BaCaTi2O6 [No. 123], keeping the BaSrTi2O6 lattice by WC -> electron band mass 0.56 m0